Relaxed structures from a DFT study of an O vacancy holding one H in amorphous Sn-Zn oxide (Sn:Zn = 1:2)

They can include metastable forms and reference structures, such as a clean host or a free molecule. Learned potentials proposed many of the starting structures, and made any amorphous part.

A periodic cell (HO87Sn22Zn44, charge +1), relaxed in r2SCAN:
154
Lattice="12.3566 0 0 0 12.3566 0 0 0 12.3566" pbc="T T T"
Zn 2.93 1.696 0.011
Zn 4.099 10.954 0.043
O 8.313 0.823 0.07
Zn 10.624 5.864 0.217
Zn 6.453 9.503 0.44
Zn 6.335 0.995 0.463
O 0.957 1.586 0.521
O 2.152 7.684 0.519
O 4.796 2.254 0.585
O 7.021 4.356 0.598
O 4.241 5.535 0.835
O 5.859 11.482 0.778
Sn 7.653 6.441 0.942
O 4.476 9.042 0.907
Zn 11.73 2.716 1.011
Zn 11.251 9.25 0.971
O 2.742 11.901 1.144
O 11.613 7.255 1.204
Sn 0.562 12.04 1.204
O 8.065 8.573 1.294
O 0.906 4.394 1.351
O 9.694 2.745 1.5
Zn 1.082 6.339 1.551
O 9.405 5.881 1.947
O 0.391 10.112 1.884
O 11.042 0.245 2.026
Sn 9.062 0.861 2.038
Zn 2.008 9.037 2.051
O 7.15 1.616 2.285
Zn 7.134 3.569 2.521
Zn 4.738 2.204 2.577
O 6.602 6.308 2.604
Zn 4.742 5.616 2.712
Zn 6.384 11.658 2.673
O 2.821 1.919 2.836
Zn 10.05 4.12 2.847
O 10.432 9.16 2.822
O 8.378 11.44 2.846
Sn 1.586 3.452 3.045
Zn 4.69 8.936 2.953
O 12.079 2.604 3.116
Sn 10.794 7.122 3.133
O 1.115 7.604 3.148
Sn 8.398 9.371 3.095
O 2.691 5.12 3.157
Sn 2.981 12.113 3.208
O 4.905 0.346 3.317
O 0.969 12.269 3.256
O 5.363 3.84 3.422
O 6.388 9.734 3.4
O 3.09 10.056 3.458
O 11.395 5.291 3.603
O 4.259 7.246 3.834
O 8.427 4.008 3.99
Zn 12.073 9.986 3.961
Sn 11.671 0.827 4.053
O 9.577 1.297 4.086
Zn 7.759 5.894 4.078
O 8.883 7.477 4.13
Sn 2.386 6.683 4.365
O 11.009 11.421 4.876
O 11.327 7.926 5.048
O 1.452 3.299 5.106
Zn 9.052 11.785 5.109
O 8.442 9.836 5.178
Zn 5.146 0.732 5.257
Zn 11.969 4.567 5.266
O 3.096 12.098 5.312
Zn 6.426 10.085 5.443
Sn 8.684 2.566 5.515
Sn 5.342 3.886 5.461
O 6.43 5.652 5.5
O 6.722 2.359 5.568
O 1.066 5.906 5.634
O 4.114 2.3 5.713
O 0.832 9.987 5.735
O 6.623 11.968 5.687
O 3.786 5.232 5.816
O 0.264 0.949 5.929
Zn 2.222 1.497 5.873
O 10.513 3.343 5.855
Zn 4.632 7.397 5.855
O 2.58 8.018 5.96
Sn 9.57 8.302 5.965
O 4.8 9.36 5.957
Sn 2.893 10.105 5.952
Zn 0.568 7.894 6.316
O 8.896 0.693 6.671
Sn 2.139 4.449 6.686
Zn 12.03 11.249 6.739
O 8.651 6.904 7.02
Zn 11.965 2.278 7.097
O 0.147 4.211 7.346
O 10.323 9.528 7.342
O 8.271 3.962 7.375
Sn 7.079 5.714 7.374
Sn 6.979 0.141 7.601
Zn 10.182 4.253 7.592
O 2.558 2.706 7.739
O 5.697 3.985 7.686
O 5.301 6.963 7.708
Zn 4.503 2.398 7.79
O 12.251 7.119 7.944
O 2.909 10.626 7.931
O 5.049 0.61 8.044
H 5.6 7.816 8.112
O 7.086 10.603 8.233
O 10.606 2.405 8.443
O 2.307 5.443 8.448
Zn 9.946 0.589 8.526
O 11.831 11.887 8.544
Zn 8.805 9.865 8.659
Zn 11.19 8.394 8.813
O 7.719 1.366 8.965
Sn 0.324 5.497 9.028
Zn 3.755 6.399 9.13
Sn 7.303 3.308 9.203
Zn 3.687 12.148 9.204
O 10.641 5.106 9.278
O 7.391 5.598 9.356
Zn 3.257 9.499 9.364
O 9.422 8.263 9.619
Zn 2.385 2.871 9.662
O 9.53 11.43 9.71
Zn 9.196 6.327 9.806
Zn 6.104 9.761 9.796
O 0.542 3.6 10.008
O 0.057 9.205 10.085
Zn 6.36 7.163 10.193
Sn 10.862 3.129 10.321
O 2.611 1.01 10.354
O 3.115 7.918 10.355
Sn 11.444 10.953 10.353
O 5.83 3.027 10.476
O 8.836 3.404 10.53
O 4.383 10.734 10.459
O 4.758 5.861 10.671
Zn 0.74 0.968 10.819
O 11.223 1.273 10.941
O 0.615 6.174 10.897
Zn 1.176 8.007 11.107
O 7.476 10.011 11.207
O 2.976 3.596 11.405
Zn 8.537 11.621 11.376
Zn 8.995 8.736 11.509
O 0.529 11.488 11.624
Zn 1.19 4.467 11.774
O 9.003 6.685 11.76
Sn 4.933 4.114 11.872
O 10.314 10.172 11.954
O 11.158 4.109 12.058
O 6.237 7.404 12.142
Sn 4.099 7.303 12.177
Zn 8.448 3.053 12.349

A periodic cell (HO87Sn22Zn44, charge +1), relaxed in HSE06:
154
Lattice="12.3566 0 0 0 12.3566 0 0 0 12.3566" pbc="T T T"
O 8.286 0.819 0.065
Zn 4.094 10.926 0.054
Zn 10.597 5.875 0.265
Zn 6.448 9.488 0.447
Zn 6.298 0.995 0.459
O 2.165 7.709 0.496
O 1.033 1.55 0.566
O 4.758 2.269 0.589
O 7.011 4.357 0.611
Zn 11.581 2.454 0.779
O 4.248 5.541 0.834
O 5.842 11.481 0.772
O 4.483 9.016 0.928
Sn 7.632 6.429 0.952
Zn 11.236 9.248 1.002
O 2.706 11.759 1.201
Sn 0.589 12.016 1.217
O 11.592 7.262 1.251
O 8.037 8.554 1.321
O 0.989 4.462 1.353
O 9.653 2.73 1.462
Zn 1.074 6.385 1.547
O 0.372 10.111 1.905
O 11.05 0.3 1.976
Sn 9.042 0.856 2.027
O 9.38 5.879 1.968
Zn 2.018 9.065 2.051
O 7.139 1.587 2.279
Zn 7.148 3.542 2.52
Zn 4.684 2.205 2.584
O 6.606 6.278 2.613
Zn 4.747 5.581 2.72
Zn 6.378 11.674 2.658
Zn 10.119 4.066 2.824
O 10.395 9.153 2.83
O 8.379 11.431 2.796
O 2.787 1.9 2.895
Sn 1.554 3.444 2.999
Zn 4.693 8.927 2.986
O 12.044 2.623 3.114
Sn 10.729 7.114 3.138
O 1.19 7.605 3.137
Sn 8.381 9.383 3.093
O 2.741 5.047 3.231
Sn 2.964 12.095 3.223
O 4.877 0.335 3.312
O 0.955 12.272 3.261
O 5.388 3.805 3.431
O 6.388 9.753 3.407
O 3.093 10.051 3.515
O 11.368 5.317 3.627
O 4.282 7.223 3.853
Sn 11.67 0.847 4.031
O 8.469 3.973 3.97
Zn 12.049 9.971 3.994
O 9.573 1.281 4.072
Zn 7.783 5.857 4.066
O 8.863 7.483 4.141
Sn 2.414 6.658 4.345
O 11.032 11.449 4.862
O 11.315 7.96 5.024
O 1.433 3.305 5.085
Zn 9.097 11.779 5.138
Zn 11.984 4.541 5.248
O 8.45 9.85 5.163
Zn 5.102 0.697 5.254
O 3.085 12.1 5.314
Zn 6.425 10.107 5.441
Sn 8.696 2.556 5.498
Sn 5.366 3.869 5.456
O 6.475 5.586 5.506
O 6.75 2.368 5.601
O 1.093 5.904 5.612
O 4.137 2.3 5.711
O 6.596 11.984 5.719
Zn 2.218 1.523 5.826
O 3.824 5.197 5.849
O 0.847 10.002 5.76
O 0.257 0.954 5.927
O 10.514 3.304 5.87
Zn 4.609 7.41 5.875
O 2.585 8.016 5.929
O 4.8 9.37 5.949
Sn 2.898 10.097 5.939
Sn 9.562 8.315 5.951
Zn 0.579 7.884 6.285
O 8.895 0.694 6.673
Sn 2.146 4.45 6.654
Zn 12.13 11.34 6.752
O 8.626 6.941 6.996
Zn 11.984 2.29 7.112
O 0.147 4.227 7.325
O 10.289 9.515 7.344
O 8.289 3.981 7.389
Sn 7.101 5.714 7.368
Sn 6.967 0.172 7.606
Zn 10.194 4.224 7.598
O 2.552 2.722 7.707
O 5.734 3.958 7.738
O 5.33 6.943 7.686
Zn 4.496 2.403 7.763
O 12.249 7.111 7.907
O 2.925 10.609 7.912
O 5.054 0.63 8.077
H 5.619 7.786 8.108
O 7.111 10.662 8.264
O 2.31 5.448 8.408
Zn 9.913 0.604 8.527
O 10.657 2.386 8.504
O 11.854 11.901 8.6
Zn 8.806 9.872 8.673
Zn 11.176 8.364 8.781
O 7.726 1.405 8.937
Sn 0.344 5.511 8.993
Zn 3.759 6.37 9.138
Sn 7.291 3.336 9.194
Zn 3.664 12.151 9.199
O 10.653 5.133 9.262
O 7.386 5.612 9.342
Zn 3.33 9.488 9.347
Zn 2.355 2.9 9.628
O 9.426 8.259 9.624
O 9.566 11.449 9.739
Zn 9.179 6.323 9.827
Zn 6.111 9.771 9.792
O 0.535 3.634 9.978
O 0.07 9.174 10.049
Zn 6.341 7.181 10.188
O 2.557 1.037 10.319
Sn 10.855 3.244 10.326
Sn 11.446 10.868 10.34
O 3.151 7.911 10.352
O 8.835 3.45 10.512
O 4.366 10.759 10.465
O 5.916 3.034 10.562
O 4.762 5.851 10.681
Zn 0.692 0.973 10.831
O 0.638 6.184 10.844
Zn 1.218 7.995 11.072
O 11.241 1.515 11.205
O 7.476 10.01 11.222
O 2.986 3.631 11.361
Zn 8.533 11.612 11.383
Zn 8.975 8.719 11.509
O 0.443 11.525 11.626
Zn 1.134 4.477 11.777
O 8.983 6.68 11.782
Sn 4.933 4.129 11.876
O 10.328 10.116 11.937
O 11.211 4.173 12.074
Sn 4.104 7.298 12.18
O 6.23 7.386 12.15
Zn 2.918 1.783 12.279
Zn 8.382 3.022 12.306

A periodic cell (HO87Sn22Zn44, charge +1), relaxed in r2SCAN:
154
Lattice="12.3566 0 0 0 12.3566 0 0 0 12.3566" pbc="T T T"
O 8.323 0.769 0.105
Zn 10.665 5.819 0.225
O 2.209 7.687 0.444
Zn 6.37 1.036 0.531
O 0.887 1.487 0.522
Zn 2.84 1.716 0.474
Zn 11.489 2.388 0.648
O 4.529 9.075 0.595
Zn 6.437 9.595 0.613
O 4.841 2.29 0.677
O 7.248 4.355 0.826
O 5.801 11.572 0.764
O 4.305 5.532 0.918
Zn 11.242 9.204 0.926
Sn 7.699 6.395 0.996
O 2.725 11.892 1.094
O 11.654 7.247 1.164
O 8.106 8.512 1.184
Sn 0.519 11.957 1.196
O 0.971 4.473 1.306
O 9.689 2.705 1.471
Zn 1.133 6.378 1.479
O 0.411 10.045 1.87
O 11.027 0.205 2.007
O 9.488 5.843 1.957
Zn 2.121 9.03 1.984
Sn 9.056 0.84 2.06
O 7.155 1.542 2.378
O 2.807 1.981 2.608
Zn 7.257 3.5 2.596
O 6.676 6.405 2.689
Zn 6.392 11.719 2.717
Zn 4.758 2.296 2.788
Zn 4.875 5.581 2.8
O 10.397 9.12 2.753
Zn 10.215 3.997 2.882
O 6.405 9.725 2.929
O 8.416 11.418 2.885
Sn 1.512 3.487 2.985
O 12.028 2.602 3.112
Sn 10.791 7.075 3.065
O 1.269 7.597 3.074
Sn 8.373 9.319 3.052
Sn 2.98 12.104 3.147
O 2.8 5.015 3.209
O 0.982 12.28 3.219
O 4.862 0.376 3.331
O 3.114 10.055 3.445
O 5.542 3.849 3.611
O 11.517 5.297 3.563
Zn 4.832 8.993 3.608
Zn 12.038 9.914 3.933
Sn 11.671 0.816 4.04
O 8.537 3.955 4.038
O 4.36 7.166 3.972
O 9.602 1.293 4.121
Zn 7.794 5.802 4.141
O 8.918 7.426 4.113
Sn 2.466 6.64 4.306
O 11.013 11.387 4.837
O 11.421 7.982 4.927
Zn 9.014 11.739 5.015
O 1.473 3.292 5.051
O 8.436 9.763 5.139
Zn 5.006 0.536 5.34
Zn 12.047 4.613 5.253
O 3.034 12.106 5.265
O 4.146 2.281 5.625
Sn 8.773 2.577 5.614
O 1.162 5.925 5.605
O 6.645 11.846 5.584
Sn 5.492 3.835 5.693
O 6.625 5.572 5.71
O 4.845 9.389 5.658
O 0.839 9.979 5.684
Zn 2.179 1.525 5.842
O 6.809 2.173 5.77
O 10.579 3.453 5.849
Sn 2.875 10.095 5.834
O 0.219 0.952 5.926
O 3.904 5.193 5.912
O 2.608 8.035 5.935
Sn 9.669 8.27 5.879
Zn 4.51 7.35 6.113
Zn 6.593 9.986 6.166
Zn 0.614 7.88 6.278
O 8.959 0.6 6.698
Sn 2.206 4.43 6.653
Zn 12.081 11.287 6.663
O 9.169 6.561 6.855
H 7.267 8.305 6.882
Zn 11.919 2.397 7.029
O 8.387 3.714 7.33
O 0.216 4.248 7.282
Zn 10.017 4.759 7.306
O 10.279 9.48 7.324
Sn 6.985 0.366 7.38
Sn 7.138 6.555 7.358
O 4.942 0.405 7.726
Zn 4.376 2.211 7.734
O 2.486 2.645 7.662
O 5.593 3.694 7.82
O 2.929 10.536 7.809
O 5.246 7.098 7.888
O 12.23 7.109 7.869
O 7.079 10.721 8.118
Zn 10.105 0.409 8.416
O 10.668 2.204 8.422
O 2.333 5.436 8.412
O 11.874 11.713 8.543
Zn 8.788 9.9 8.608
Zn 11.079 8.278 8.771
Zn 3.483 12.123 8.935
O 7.329 1.349 9.04
Sn 7.294 3.342 9.003
Sn 0.359 5.487 8.954
Zn 3.798 6.455 9.007
O 10.655 5.087 9.149
O 7.532 5.611 9.073
Zn 3.325 9.485 9.269
O 9.262 8.221 9.545
Zn 2.256 2.749 9.614
O 9.537 11.4 9.709
O 0.512 3.597 9.919
Zn 9.272 6.255 9.854
Zn 6.173 10.597 9.87
O 2.418 0.879 10.041
O 12.325 9.024 10.083
Sn 10.813 3.153 10.152
O 3.186 7.968 10.275
Sn 11.43 10.775 10.319
O 4.356 10.867 10.319
O 8.809 3.402 10.415
Zn 6.357 5.819 10.554
O 6.155 3.757 10.679
O 4.362 5.73 10.722
Zn 0.685 0.895 10.801
O 0.619 6.141 10.833
Zn 1.255 7.94 11.034
O 11.213 1.433 11.12
O 7.396 10.046 11.216
O 2.821 3.33 11.48
Zn 8.847 8.651 11.479
Zn 8.652 11.559 11.461
O 0.439 11.423 11.604
Zn 0.995 4.381 11.739
O 9.035 6.597 11.747
O 10.244 10.087 11.913
Sn 4.638 4.031 11.957
O 11.152 4.097 11.956
O 6.292 7.097 11.972
Sn 4.151 7.288 12.125
Zn 8.478 3.157 12.271
Zn 4.108 10.961 12.316

A periodic cell (HO87Sn22Zn44, charge +1), relaxed in HSE06:
154
Lattice="12.3566 0 0 0 12.3566 0 0 0 12.3566" pbc="T T T"
O 8.348 0.711 0.143
Zn 10.654 5.832 0.242
O 2.217 7.668 0.444
Zn 6.394 1.031 0.526
O 0.88 1.479 0.519
Zn 2.833 1.736 0.485
Zn 11.475 2.381 0.615
O 4.53 9.061 0.571
Zn 6.434 9.586 0.612
O 4.855 2.299 0.66
O 7.279 4.374 0.832
O 5.802 11.57 0.764
O 4.315 5.518 0.903
Sn 7.693 6.405 1.01
Zn 11.238 9.209 0.95
O 2.715 11.884 1.103
O 11.646 7.249 1.193
O 8.095 8.51 1.209
Sn 0.52 11.967 1.205
O 0.955 4.465 1.302
O 9.698 2.698 1.485
Zn 1.127 6.376 1.5
O 0.403 10.065 1.879
O 11.035 0.22 2.019
O 9.476 5.858 1.966
Zn 2.102 9.028 1.982
Sn 9.06 0.839 2.071
O 7.163 1.535 2.376
O 2.802 2.002 2.588
Zn 7.258 3.496 2.595
O 6.674 6.39 2.693
Zn 6.392 11.723 2.711
Zn 4.754 2.289 2.776
Zn 4.872 5.573 2.795
O 10.379 9.116 2.766
Zn 10.218 3.988 2.907
O 6.408 9.73 2.946
O 8.426 11.421 2.904
Sn 1.513 3.49 2.976
O 12.039 2.615 3.146
Sn 10.762 7.078 3.071
O 1.28 7.601 3.082
Sn 8.365 9.328 3.064
Sn 2.976 12.083 3.146
O 2.771 5.034 3.188
O 0.993 12.31 3.212
O 4.842 0.37 3.325
O 3.112 10.053 3.44
O 5.539 3.84 3.613
O 11.496 5.318 3.574
Zn 4.829 8.996 3.622
Sn 11.676 0.824 4.036
O 8.533 3.948 4.047
O 4.354 7.161 3.973
Zn 12.02 9.91 3.953
O 9.614 1.304 4.128
Zn 7.79 5.799 4.148
O 8.905 7.436 4.115
Sn 2.468 6.642 4.301
O 11.028 11.407 4.838
O 11.397 7.987 4.926
O 1.493 3.308 5.038
Zn 9.029 11.741 5.018
O 8.431 9.756 5.142
Zn 12.064 4.601 5.239
Zn 4.99 0.525 5.338
O 3.028 12.091 5.256
O 4.159 2.279 5.618
Sn 8.775 2.579 5.621
O 1.178 5.924 5.596
O 6.637 11.861 5.594
Sn 5.498 3.829 5.687
O 6.626 5.558 5.721
O 4.834 9.395 5.664
O 0.849 9.983 5.69
Zn 2.186 1.539 5.829
O 6.82 2.185 5.774
Sn 2.873 10.09 5.84
O 0.225 0.966 5.913
O 10.57 3.463 5.852
O 3.908 5.173 5.903
O 2.606 8.038 5.919
Sn 9.65 8.263 5.877
Zn 4.502 7.345 6.108
Zn 6.58 10.006 6.172
Zn 0.61 7.867 6.266
Sn 2.212 4.436 6.645
O 8.95 0.608 6.7
Zn 12.123 11.319 6.661
O 9.149 6.559 6.838
H 7.29 8.287 6.921
Zn 11.913 2.41 7.021
O 8.392 3.697 7.342
O 0.23 4.251 7.27
Zn 10.002 4.766 7.303
O 10.257 9.455 7.319
Sn 6.985 0.377 7.374
Sn 7.128 6.543 7.358
O 2.502 2.664 7.648
O 4.948 0.413 7.722
Zn 4.388 2.22 7.717
O 5.609 3.695 7.809
O 2.933 10.524 7.803
O 5.244 7.085 7.877
O 12.234 7.099 7.865
O 7.085 10.738 8.119
Zn 10.109 0.405 8.432
O 10.685 2.195 8.427
O 2.327 5.443 8.395
Zn 8.789 9.891 8.611
O 11.87 11.694 8.551
Zn 11.089 8.279 8.758
Sn 0.36 5.481 8.937
Zn 3.486 12.122 8.925
O 7.308 1.36 9.026
Sn 7.29 3.342 9.001
Zn 3.797 6.447 9.012
O 10.66 5.086 9.141
O 7.526 5.615 9.068
Zn 3.342 9.493 9.281
O 9.275 8.209 9.545
Zn 2.237 2.748 9.599
O 9.554 11.382 9.721
O 0.502 3.605 9.915
Zn 9.267 6.249 9.856
Zn 6.187 10.614 9.873
O 2.391 0.88 10.005
Sn 10.81 3.166 10.136
O 12.335 9.025 10.077
O 3.197 7.966 10.278
Sn 11.433 10.754 10.318
O 4.364 10.875 10.314
O 8.808 3.4 10.401
Zn 6.365 5.813 10.569
O 6.146 3.764 10.67
O 4.366 5.733 10.727
Zn 0.675 0.883 10.801
O 0.617 6.133 10.808
Zn 1.271 7.919 11.019
O 11.211 1.464 11.11
O 7.396 10.033 11.216
O 2.825 3.329 11.473
Zn 8.842 8.635 11.47
Zn 8.686 11.515 11.491
O 0.396 11.431 11.62
Zn 0.993 4.389 11.73
O 9.018 6.593 11.755
Sn 4.632 4.027 11.943
O 11.109 4.106 11.943
O 10.253 10.056 11.905
O 6.287 7.086 11.99
Sn 4.151 7.276 12.125
Zn 8.549 3.242 12.279
Zn 4.114 10.955 12.32
